DFT results

cubic Cr$_{3}$Al (space group Pm$\bar{3}$n); HSE06 hybrid DFT; DOS within ~0.2 eV of E$_{F}$: 0.518 states/eV per atom